First-principles data

Q: What does HISS give for O interstitial in an amorphous In-Ga mixed oxide (In:Ga = 3:1 by moles of metal) (at a site where it rests at charge 0 as a peroxide ion, with O bonded to In at 2.16 Å, In at 2.25 Å, In at 2.45 Å, and O bonded to Ga at 2.01 Å, In at 2.10 Å, Fermi level at the conduction band minimum, against ½O2) (remark: a learned potential made the glass; not checked against measurements, and a related check on crystals missed; a single hole may be bound too weakly; one site in one model; a lower form of another sort isn't counted)?
A: The formation energy (charge -1) is 0.64 eV.

Task: estimate the ωB97M-V/SMD//B3LYP-D4 with no outer waters result for the aqueous species TaOF₅²⁻ (S = 0 state in an octahedral environment).
Answer: intrinsic atomic orbital charge on Ta 2.05 e, mean intrinsic atomic orbital charge per F ligand -0.63 e and intrinsic atomic orbital charge on the oxo ligand -0.93 e

Q: What does transition-state theory on optB88-vdW//r²SCAN+rVV10 give for the reaction SiH2(NEt2)2 → SiH(NEt2)2* + H* (SiH2(NEt2)2 = bis(diethylamino)silane) at a full inhibitor layer of (dimethylamino)trimethylsilane (bound by SiMe3(NMe2) → SiC5H14N* + ½ H2; 2.0 per nm²) on bare W(110) surface (A = 1.48 nm², P = 10 Pa) (remark: not checked against measurements; from a constrained structure, not a true saddle; the inhibitors move aside, over an unknown barrier; the top may be a constrained point on the way into the layer; with estimated vibrations)?
A: The log10 of the rate constant of the reaction from the adsorbed state in s⁻¹ (250 °C) is 6.0.

Task: estimate the r²SCAN+rVV10 result for the reaction Si-N + NH3 → Si-NH2 + H-N of one molecule with one Si-N bond in hydrogenated amorphous silicon carbonitride (a-SiCN:H, 21 at.% H, Si₄₆N₃₂C₂₆H₂₈ cell) (at one 1.79 Å bond picked for a low transition state and for a low product, with the attacked Si bonded to 1 H and 3 N, and the leaving N to 3 Si at angles of 89° and 120° to the bond, before the molecule comes) (remark: the glass is a bond-switching model).
Answer: Bader charge of the attacked Si 2.97 e and Bader charge of the leaving N -2.31 e

Q: What does PBEsol on HSE06 geometries give for a Ti vacancy (V_Ti) in rutile (TiO₂) (charge -1, spin 1/2, about C1 symmetry, nucleus: Ti with 6 O at 1.80 to 2.37 Å, 3.23 Å from the atom with the most spin) (remark: this charge is never the stable one; the state is in doubt)?
A: The isotropic ⁴⁷Ti hyperfine coupling a is 0.39 MHz, the axial ⁴⁷Ti hyperfine coupling b (A∥ = a + 2b) is -0.42 MHz, the quadrupole coupling eQVzz/h of ⁴⁷Ti is 26.6 MHz and the net spin on the atom (in its Voronoi cell) is 0.000 electrons.

Q: What does r²SCAN+rVV10 with HSE06 band edges + a hydrogenic model with r²SCAN's band mass give for Mg at an interstitial site (Mgᵢ) in InSb-I (optimal growth conditions for doping, Mg at -0.55 eV on a chemical-potential scale where the pure element is 0) (remark: an unsure finite-size correction; a lower state may be missing; not checked against measurements)?
A: The formation energy with Fermi level at valence band top (charge +1) is 0.53 eV and the formation energy with Fermi level at valence band top (charge 0) is 0.88 eV.

Task: estimate the HSE06 result for a complex of a substitutional Zn impurity and a substitutional As impurity (Zn_Si–As_Si) in diamond cubic Si (lowest formation energy configuration for each q).
Answer: relaxation volume (charge 0) 4.9 Å³, slope of the formation energy with tensile biaxial strain in the (001) plane (charge 0, minimum over orientations) -66 meV/%, slope of the formation energy with tensile biaxial strain in the (001) plane (charge 0, maximum over orientations) -23 meV/%, slope of the formation energy with tensile strain under uniaxial stress along [110] (charge 0, minimum over orientations) -48 meV/% and slope of the formation energy with tensile strain under uniaxial stress along [110] (charge 0, maximum over orientations) 15 meV/%

Q: What does rev-vdW-DF2//r²SCAN+rVV10 give for the etch step *MoF4 + *F → MoF5(g) (the Mo is an adatom, and takes F from the terrace) on (110) surface of molybdenum carrying 8.0 F per nm² on the terrace (surface unit cell of 1.12 nm²) (remark: not checked against measurements; its electronic state is in doubt)?
A: The reaction energy (to the adsorbed product in its lowest form found) is 0.34 eV.

Task: estimate the PBE0-D3(BJ) result for gaseous RuH2(PF3)4.
Answer: dipole moment 0.02 D, HOMO energy -8.67 eV, computed HOMO-LUMO gap 7.94 eV, zero-point energy 154.5 kJ/mol, standard entropy at 298 K 643 J/(mol K) and harmonic wavenumber of the strongest infrared band 918 cm-1

Task: estimate the transition-state theory on rev-vdW-DF2//r²SCAN+rVV10 result for the reaction OH* + EtSH → SEt* + H2O (surface group's replacement) on hydroxylated α-cristobalite SiO₂(101) with 4.9 single silanols per nm² (surface cell area 1.63 nm²) (remark: not checked against measurements).
Answer: log10 of the rate of crossing the barrier in s⁻¹ (from the gas at 1 Torr, per free site, 100 °C) -12.5, log10 of the rate of crossing the barrier in s⁻¹ (from the gas at 1 Torr, per free site, 200 °C) -9.8, log10 of the rate of crossing the barrier in s⁻¹ (from the gas at 1 Torr, per free site, 300 °C) -8.0, log10 of the rate of crossing the barrier in s⁻¹ (from the gas at 1 Torr, per free site, 400 °C) -6.7, log10 of the rate constant of crossing the barrier in s⁻¹ (from the adsorbed state, 100 °C) -7.9 and log10 of the rate constant of crossing the barrier in s⁻¹ (from the adsorbed state, 200 °C) -3.7

Task: estimate the r²SCAN result for one B atom captured by the Al monovacancy in Ti₂AlC (P6₃/mmc) (B coordination: 4 Al + 4 Ti) (remark: not checked against measurements).
Answer: binding energy of interstitial B to the vacancy (positive if they attract, without zero-point energy) 0.89 eV and binding energy of interstitial B to the vacancy (positive if they attract, with zero-point energy) 0.92 eV

Q: What does PBEsol on HSE06 geometries give for a complex of H at an interstitial site and Fe replacing Ga (Hᵢ–Fe_Ga) in beta-Ga₂O₃ (charge +1, spin 5/2, on the Ga site with 6 O at a mean 2.00 Å, about Cs symmetry, nucleus: Ga with 6 O at 1.93 to 2.08 Å, 3.06 Å from the atom with the most spin, mean of 2 alike)?
A: The quadrupole coupling eQVzz/h of ⁶⁹Ga is 8.65 MHz and the net spin on the atom (in its Voronoi cell) is 0.006 electrons.